First-principles data

| crystal | space group | system | functional | remark | result |
|---|---|---|---|---|---|
| NiSi2 | Fm-3m | Si(Ni) | RPBE + defect scattering theory | not checked against measurements; the real crystal may never be dilute in its defects | residual resistivity increase per at.% of defects, dilute limit 14.4 μΩ cm per at.% |
| AlPd | P213 | Al(i) | RPBE + defect scattering theory | not checked against measurements; may not be converged with the cell's size; another form has nearly the same energy | residual resistivity increase per at.% of defects, dilute limit 15.0 μΩ cm per at.% |
| MoSi2 | I4/mmm | In(Si) | PBEsol + defect scattering theory | not checked against measurements; only the initial slope, as a whole at.% may add far less; may not be converged with the cell's size | orientationally averaged specific residual resistivity (dilute limit) 11.7 μΩ cm per at.% |
| NbSi2 | P6222 | Al(Si) | RPBE + defect scattering theory | not checked against measurements | orientationally averaged specific residual resistivity (dilute limit) 5.92 μΩ cm per at.% |